When KPF6 in R-3 (+3.6% shear strain between [0001] and [11-20]) is calculated with GW (G₀W₀@r2SCAN) (remark: doubtful: the cell may not be fully relaxed), the theoretical lowest direct band-gap energy E_dir is 12.69 eV.

We ran HSE06 hybrid DFT on Be6 Cd1 Hg1 S8 in F-43m, cubic and found that its theoretical lowest direct band-gap energy E_dir is 3.630 eV and its median energy of optical transitions is 8.037 eV.